DFT results

Task: estimate the r2SCAN-D4//ωB97X-D3(BJ) result for the gas-phase dissociative ionization e⁻ + Ta(OH)4 → Ta(OH)3⁺ + OH + 2 e⁻ (remark: not checked against measurements).
Answer: thermochemical threshold energy at 0 K 10.71 eV

Q: What does LAK on r2SCAN geometries give for a Zn atom (bonded to 4 O; 3.34 Å from the defect) at an O vacancy holding one H (charge -1; as H on metal; the missing O was bonded to 1 In, 2 Ga and 1 Zn; nearest metals Ga at 1.3 Å, In at 1.7 Å, Zn at 2.7 Å, Ga at 3.1 Å and Zn at 3.3 Å) in amorphous In-Ga-Zn oxide (In:Ga:Zn = 2:1:3) (remark: such values missed their lab check; a learned potential made the glass; metals trap two of the electrons, and in HSE06 such forms are almost never as stable as charge +1)?
A: The quadrupole coupling C_Q of ⁶⁷Zn is 16.3 MHz.

Q: What does ωB97M-V/SMD//B3LYP-D4 give for the aqueous oxidation of the Ge-Sn bond of GeH2(OH)-SnH3 (a cluster model of GeSn) by HO2⁻ (3 further explicit waters, etchant at 1 mol/L, one-step oxidation) (remark: this method missed its lab check; the change with temperature is unreliable)?
A: The Gibbs energy barrier at 80 °C (largest rise from the reactants or any minimum reached first) is 77.5 kJ/mol and the log10 of the Eyring rate per bond in s⁻¹ (80 °C, 1 mol/L of etchant) is 1.4.

Q: What does r2SCAN+rVV10 give for an MFM capacitor at 0 V (ferroelectric: tetragonal P4mm PbZr₀.₅Ti₀.₅O₃ (001), both electrodes: Al (001)) (17 cation planes thick, ending in PbO, ordered alloy, fcc Al strained to fit the film, abrupt single-domain model, planes counted from the interface that the polarization points away from) (remark: not checked against measurements; an electrode reconstructed)?
A: The density of states at the Fermi level in cation plane 7 is 1.1e-06 per eV per cation, the density of states at the Fermi level in cation plane 8 is 4.2e-07 per eV per cation, the density of states at the Fermi level in cation plane 9 is 3.1e-06 per eV per cation, the density of states at the Fermi level in cation plane 10 is 3.4e-06 per eV per cation, the density of states at the Fermi level in cation plane 11 is 2.8e-05 per eV per cation and the density of states at the Fermi level in cation plane 12 is 4.3e-05 per eV per cation.

Task: estimate the r2SCAN+rVV10 on rev-vdW-DF2 geometries result for Ag/1H-TaS₂ monolayer with one upper-face S monovacancy (one Ag atom, no substrate) (remark: this method missed its lab check; noisy, as this method makes the sheet falsely magnetic).
Answer: binding energy (at its deepest site, against the free atom, positive if bound) 2.74 eV, energy relative to the free atom (at the transition state for passing through) 1.10 eV, energy relative to an adatom on the pristine sheet (at its deepest site) -0.67 eV and energy relative to an adatom on the pristine sheet (at the transition state for passing through) 3.17 eV

Task: estimate the RPBE-D3//r2SCAN+rVV10 result for TaCl₅ adsorbed on a β-Si₃N₄(0001) surface terminated with 6.0 OH nm⁻² and 6.0 NH nm⁻² (adsorbed as the whole molecule, 0.67 per square nanometre) (remark: not checked against measurements; the surface is metastable, as it has a lower form; a bond of the surface opens).
Answer: adsorption energy (negative if bound) -1.13 eV

Q: What does B2GP-PLYP-D3(BJ)//ωB97X-D3(BJ) give for gaseous AsF2Cl (name: chlorodifluoroarsine)?
A: The vertical ionization energy is 11.83 eV.

Q: What does r2SCAN meta-GGA give for a Sc vacancy (V_Sc) in ScAl₃ [Pm3̄m]?
A: The relaxation volume (216-site supercell) is -6.4 Å³ and the distance from the vacant site to the nearest Al atom is 2.82 Å.

Q: What does DD-PBE0 give for hydrogen interstitial defect in amorphous In-Ga-Zn oxide of metal composition In:Ga:Zn = 1:1:2 (simulation cell of 162 atoms, sample ID 2) (remark: a learned potential made the glass; not checked against measurements)?
A: The transition level below conduction band (+1/-1, between each charge's most stable site, counting only the hydride at -1) is -0.14 eV and the transition level below conduction band (+1/-1, between each charge's most stable site) is 0.27 eV.

Q: What does LC-ωPBE give for a near-interface Al dangling bond back-bonded to three N for Si₃N₄ on polar Al₀.₂₅Ga₀.₇₅N faces (0.7 Å into the Al0.25Ga0.75N from interface 1, the metal face, (0001), of Al0.25Ga0.75N against Si3N4, total charge 0, reaction: Al• + H2 → Al-H + H) (remark: one path at one site in one model; the H2 is bound to the site; the released atom ends up bonded, not free; not checked against measurements)?
A: The forward barrier is 0.48 eV, the reverse barrier is 1.27 eV and the reaction energy (final less initial state) is -0.79 eV.

Task: estimate the PBEsol ΔSCF on r2SCAN+rVV10 geometries result for an O atom (in Cl3OW; bonded to W, and to Ir of the surface) of reacted WOCl4 (split into Cl3OW (on Ir) and Cl (on Ir)) on bare Ir(111) slab (adsorbate coverage of 0.98 per nm²) (remark: not checked against measurements; other products may be lower).
Answer: core-level O 1s binding-energy shift (relative to O bonded to W in gaseous WOCl4, after adding the adsorbate-free surface's work function) -2.73 eV

Task: estimate the rev-vdW-DF2 result for adsorbed atomic Nb on Si-terminated NbSi₂(101̄2) (remark: the surface itself rearranges).
Answer: net Bader charge on the adsorbate 0.61 e, work function change on adsorption (one adsorbate per 1.53 nm²) -0.21 eV and highest harmonic wavenumber of the adsorbate 220 cm-1

Task: estimate the r2SCAN+rVV10 result for one N2 molecule in porous organosilica glass (SiCOH) with Me/Si = 2/3 (simulation cell: Si₂₇C₁₈O₄₅H₅₄) (saddle-point configuration at one amorphous cell's bottleneck, nearest atom 2.98 Å from the bottleneck center in the gas-free matrix, minimum penetrant–matrix distance N–H 2.96 Å) (remark: the glass is a bond-switching model; what the saddle joins is unconfirmed; a lower path may be missing; the top is approximate, as no saddle converged).
Answer: Bader charge of the molecule 0.00 e, bond length in the molecule 1.112 Å, largest displacement of an atom of the glass 0.10 Å and strain energy of the glass 0.00 eV

Q: What does LAK + a wind-force scattering model give for the Mg solute–vacancy exchange jump into a neighboring W site of W [Im3̄m] (jump distance 2.74 Å, fractional displacement (0.5, 0.5, 0.5)) (remark: the same calculation in r2SCAN missed its lab check; the calculated sign isn't robust; its sign is often wrong in transition metals)?
A: The electron-wind coefficient K, the wind's effective charge times the resistivity (negative if pushed along the electron flow) (current along the jump) is -9 μΩ cm.

Q: What does ωB97M-V//ωB97X-D3(BJ) give for the loss of H⁻ from the loosely bound NHCl₂⁻ complex to give NCl₂ in the gas phase (remark: not checked against measurements)?
A: The dissociation energy at 0 K is 4.88 eV.

Q: What does ωB97X-D3(BJ) give for gaseous SnH2Ph⁺ (singlet, cation of: dihydrido(phenyl)tin)?
A: The Sn-H distance (center to ligand) is 1.686 Å, the Sn-C distance (center to ligand) is 2.040 Å, the C-Sn-H angle is 121 degrees and the H-Sn-H angle is 118 degrees.

Q: What does optB88-vdW//rev-vdW-DF2 give for the decomposition of surface-bound CHCCC to surface-bound CHC and C2 on aluminum-terminated Al₃Ta(110) (remark: not checked against measurements)?
A: The reaction energy (each species adsorbed separately) is 0.55 eV.

Task: estimate the DD-RSH-CAM result for a substitutional B impurity at the O site (B_O) in normal spinel Al₂MgO₄ (remark: the host's gap may be too wide).
Answer: transition level above valence band (-2/-3) 8.23 eV and transition level below conduction band (-2/-3) 1.00 eV

Q: What does r2SCAN + Landauer transport give for fcc Ir(111) leads across roughly 10 Å of liquid-quenched W₂C (mean of 3 small samples, listed from the bottom up, close-packed rows parallel, the two leads aligned) (remark: this method missed its lab check on sharp joins of pure metals; a learned potential made the glass)?
A: The specific resistance is 2.61 fΩ m².

Q: What does DD-PBE0 on HSE06 geometries give for a technetium atom occupying a gallium lattice site in ZnGaInO4 [P2/m, monoclinic] (Ga and Zn ordered in rows, charge +3, spin 1/2, about Cs symmetry, nucleus: Ga with 5 O at 1.84 to 2.09 Å, 3.44 Å from the atom with the most spin, mean of 2 alike)?
A: The quadrupole coupling eQVzz/h of ⁶⁹Ga is 44.3 MHz and the net spin on the atom (in its Voronoi cell) is 0.001 electrons.

Q: What does transition-state theory on r2SCAN+rVV10 give for MoCl5 adsorbed on a full inhibitor layer of butyltrihydroxysilane (bound by Si(nBu)(OH)3 + H* → SiC4H11O2* + H2O; 2.8 per nm²) on a-SiO₂ slab with 4.1 surface OH per nm² (in-plane cell area 1.45 nm², pressure of the gas 10 Pa) (remark: not checked against measurements; one patch of a glass that a learned potential made; the slab has a lower form; with estimated vibrations)?
A: The log10 of the equilibrium fractional coverage by the intact molecule, ignoring reactions (400 °C) is -5.3.

Task: estimate the r2SCAN ΔSCF on r2SCAN+rVV10 geometries result for a surface O atom (bonded to 2 Ru, and to Si of the adsorbate; 0.6 Å above the adsorbate-free surface's top heavy atom) beside reacted SiH2Cl2 (split into ClHSi (on O and Ru), H (on Ru) and Cl (on Ru)) on Ru(0001)-p(2×2)-O (θ = 1/4, hcp sites) (adsorbate coverage of 0.99 per nm²) (remark: its lab check passed, but had no case like this; other products may be lower).
Answer: core-level O 1s binding energy (from the Fermi level, calibrated to one measured line) 530.01 eV

Task: estimate the r2SCAN meta-GGA result for a Ga substitutional (Ga_Au) in fcc Au (remark: the same calculation in PBEsol missed its lab check).
Answer: isotropic principal value of the elastic dipole (positive if it expands the crystal) -1.5 eV

Task: estimate the PBEsol (partly with r2SCAN force constants) + T-matrix and Boltzmann transport result for Ga on C's site in 3C-SiC [F-43m] (charge +2, 3 unpaired electrons, no free-carrier scattering, 1e20 defects/cm³) (remark: the same calculation in r2SCAN missed its lab check on dopants that give free carriers; the defect's scattering is probably a little low; leaves out scattering by the defect's spin or reorientation; may not be converged in the phonon mesh; from a small supercell, whose images affect the defect strongly).
Answer: lattice thermal conductivity at 200 K 261 W/(m K), lattice thermal conductivity at 400 K 151 W/(m K) and lattice thermal conductivity at 600 K 109 W/(m K)

Task: estimate the optB88-vdW//rev-vdW-DF2 result for cyclo[C(CH₂CH₃)(SiCl₂)CHCHCHCH]* -> cyclo[C(CH₂CH₃)(SiCl)CHCHCHCH]* + Cl* on Si-terminated CoSi₂(111) (remark: the same calculation in rev-vdW-DF2 missed its lab check).
Answer: activation barrier from the adsorbed reactant 0.13 eV

Q: What does PBE0-D3(BJ)//ωB97X-D3(BJ) give for the gas-phase dissociation CFClI2 → CFI2 + Cl (remark: not checked against measurements)?
A: The bond dissociation energy at 0 K is 3.03 eV.

Q: What does PBE0-D3(BJ) give for the gas-phase reaction Mg(NiPr2)2 → MgH(NiPr2) + iPrN=CMe2 (remark: not checked against measurements; the saddle lies below the separated products)?
A: The activation enthalpy at 298 K (one step) is 113.7 kJ/mol and the activation entropy at 298 K and 1 bar (one step) is -10 J/(mol K).

Q: What does r2SCAN meta-GGA give for an O atom (bonded to 2 Ga and 1 Zn; 3.57 Å from the defect) at interstitial H (charge -1; as a hydroxyl; nearest metals Ga at 2.3 Å, In at 2.5 Å, Ga at 2.6 Å, In at 2.8 Å and Ga at 2.9 Å) in amorphous indium gallium zinc oxide with an atomic ratio of In:Ga:Zn = 1:2:1 (remark: not checked against measurements; a learned potential made the glass; it may ionize in a larger cell; metals trap two of the electrons, and in HSE06 such forms are almost never as stable as charge +1; includes a lasting rearrangement of the glass; without the cell's charged background, about 0.2 eV higher per unit of positive charge; with the core hole its sign may differ)?
A: The initial-state O 1s binding-energy shift (relative to its element's mean in the defect-free film) is -0.63 eV and the initial-state O 1s binding-energy shift (relative to the same atom without the defect) is 0.01 eV.

Q: What does ωB97M-V//ωB97X-D3(BJ) give for the gas-phase dissociative electron attachment e⁻ + AlH2Cl → AlH2⁻ + Cl (remark: not checked against measurements)?
A: The thermochemical threshold energy at 0 K is 4.10 eV.

Q: What does harmonic transition-state theory on RPBE//rev-vdW-DF2 give for the reaction SiHF* → SiF* + H* on Co/Si-terminated CoSi(100)?
A: The log10 of the forward rate constant in s⁻¹ (200 °C) is 11.3, the log10 of the forward rate constant in s⁻¹ (300 °C) is 11.7, the log10 of the forward rate constant in s⁻¹ (400 °C) is 11.9 and the log10 of the backward rate constant in s⁻¹ (300 °C, per site at unit coverages) is 12.8.

Task: estimate the DFT (PBEsol) result for diffusion of the Mo vacancy along the coincidence interface of tetragonal MoSi2(110) with N-terminated wurtzite AlN(000-1) (4:9 supercell match, relative rotation 0.1°, with the strain (-2.8% and -3.1%) applied to AlN) (remark: the same calculation in r2SCAN missed its lab check; an idealized interface).
Answer: migration barrier (along [-111]) 2.42 eV, migration barrier (in the plane, perpendicular to [-111]) 2.42 eV, migration barrier in the easiest direction minus the bulk's -3.20 eV and migration barrier in the easiest direction minus the bulk's, plus the segregation energy -5.44 eV

Task: estimate the rev-vdW-DF2 result for adsorbed SiCl on Ni/Si-terminated NiSi(111).
Answer: net Bader charge on the adsorbate -0.08 e, work function change on adsorption (one adsorbate per 1.16 nm²) 0.21 eV and highest harmonic wavenumber of the adsorbate 492 cm-1